Calculated properties

the study of doping limits (r2SCAN, against HSE06's band edges) predicts that HfSnO4 [No. 47] has an n-type doping limit (E_CBM − EF) of -1.13 eV.

the study of doping limits (r2SCAN+rVV10, against HSE06's band edges) gives Mg3HgTe4 [No. 215] an n-type doping limit (E_CBM − EF) of 0.03 eV and a p-type doping limit above the VBM of 0.36 eV.

the study of doping limits (r2SCAN+rVV10, against HSE06's band edges) predicts that Rb2InI3F2 [No. 123] has an n-type doping limit (E_CBM − EF) of 0.58 eV.

the study of doping limits (r2SCAN, against HSE06's band edges) predicts that In3GaN4 [P63mc] has an n-type doping limit (E_CBM − EF) of -2.53 eV and a p-type doping limit above the VBM of 0.23 eV.

the study of doping limits (r2SCAN, against HSE06's band edges) predicts that Cs2K7Sb3 [No. 164] has an n-type doping limit (E_CBM − EF) of 0.56 eV.

the study of doping limits (r2SCAN, against HSE06's band edges) predicts that YScN2 [No. 166] has an n-type doping limit (E_CBM − EF) of -2.22 eV, a p-type doping limit above the VBM of 0.02 eV and a minimum of the electron and hole doping limits of -2.22 eV.

the study of doping limits (r2SCAN, against HSE06's band edges) predicts that Sr2GeN2 [No. 135] has an n-type doping limit (E_CBM − EF) of -0.91 eV and a p-type doping limit above the VBM of -0.25 eV.

the study of doping limits (r2SCAN+rVV10, against HSE06's band edges) predicts that Ga2GeSiSe2 [No. 166] has an n-type doping limit (E_CBM − EF) of -0.20 eV and a p-type doping limit above the VBM of -0.85 eV.